Re at the [1$\bar{1}$0] Σ19 (116) symmetric tilt grain boundary in bcc Mo, one solute atom per 0.61 nm² | GGA-PBEsol (remark: only its sign in r2SCAN was checked against measurements) | Rice-Wang change in the work of separation per solute atom (negative if embrittling) (solute at its most stable site on either fracture surface): 0.32 eV
nitrogen at the Σ9 (114)[1$\bar{1}$0] symmetric tilt grain boundary in fcc copper, one solute atom per 1.08 nm² | r²SCAN (remark: only its sign was checked against measurements; the fracture surfaces are metastable) | Rice-Wang change in the work of separation per solute atom (negative if embrittling) (solute left where the cleavage finds it): -0.27 eV | change in the work of separation per area (solute left where the cleavage finds it): -0.04 J/m²
Cl on the Ni sublattice at the Σ9 (221)[1$\bar{1}$0] symmetric tilt GB of CsCl-ordered NiAl, one solute atom per 0.74 nm² | r²SCAN (remark: not checked against measurements; the fracture surfaces are metastable; a lower, rearranged form isn't counted; the cut leaves faces that lie above the crystal's plain ones) | Rice-Wang change in the work of separation per solute atom (negative if embrittling) (solute at its most stable site on either fracture surface): -4.81 eV | change in the work of separation per area (solute at its most stable site on either fracture surface): -1.04 J/m² | free-surface segregation energy from a substitutional site in bulk NiAl (negative if bound) (solute at its most stable site on either fracture surface): -6.07 eV
Mo impurity at the hcp-Ru Σ13(31$\bar{4}$0)[0001] STGB, one solute atom per 0.83 nm² | RPBE (remark: only its sign in r2SCAN was checked against measurements; the host has moments that may be an artifact) | Rice-Wang change in the work of separation per solute atom (negative if embrittling) (solute at its most stable site on either fracture surface): -0.01 eV
S at the Σ5 (310)[001] symmetric tilt grain boundary in fcc Ir, one solute atom per 0.94 nm² | RPBE (remark: only its sign in r2SCAN was checked against measurements) | Rice-Wang change in the work of separation per solute atom (negative if embrittling) (solute at its most stable site on either fracture surface): -3.41 eV
hydrogen at the Σ5 (001) twist grain boundary in face-centered cubic rhodium, one solute atom per 0.72 nm² | r²SCAN (remark: only its sign was checked against measurements) | Rice-Wang change in the work of separation per solute atom (negative if embrittling) (solute at its most stable site on either fracture surface): -0.60 eV | change in the work of separation per area (solute at its most stable site on either fracture surface): -0.13 J/m²
interstitial C at the metastable form of the Σ5 (310)[001] symmetric tilt grain boundary in θ-CuAl2, one solute atom per 0.91 nm² | GGA-PBEsol (remark: not checked against measurements; a lower structure may exist) | Rice-Wang change in the work of separation per solute atom (negative if embrittling) (solute at its most stable site on either fracture surface): 0.04 eV
S substituting for Co at the coincidence interface of Si-terminated CoSi2(111) with Ru(0001), one solute atom per 0.86 nm², matched at 7:13 surface cells, rotated by 5.2°, Ru strained by 2% and 2% | RPBE (remark: the same calculation in r2SCAN missed its lab check; an idealized interface, with no sites tried inside the Ru; the conductor would break within itself first) | Rice-Wang change in the work of separation per solute atom (negative if embrittling) (solute on the CoSi2 fracture surface): -1.71 eV
Si at the coincidence interface of Mo(110) with N-terminated wurtzite AlN(000-1), one solute atom per 0.84 nm², matched at 6:5 surface cells, rotated by 19.5°, AlN strained by 1.4% and -0.6% | RPBE (remark: the same calculation in r2SCAN missed its lab check; an idealized interface, with no sites tried inside the AlN) | Rice-Wang change in the work of separation per solute atom (negative if embrittling) (solute on the Mo fracture surface): -0.59 eV